DFT results

Q: What does GGA-PBEsol give for a neutral interstitial F atom (F<sub>i</sub>) in rhombohedral ordered In<sub>0.25</sub>Ga<sub>0.75</sub>As in R3m, No. 160 (supercell of 32 atoms)?
A: The calculated occupied-unoccupied gap is 0.000 eV.

Q: What does GGA-PBEsol give for a neutral Pb vacancy defect (VPb) in trigonal Pb<sub>2</sub>SnSe<sub>3</sub> in P-3m1, No. 164 (supercell of 24 atoms)?
A: The calculated occupied-unoccupied gap is 0.000 eV.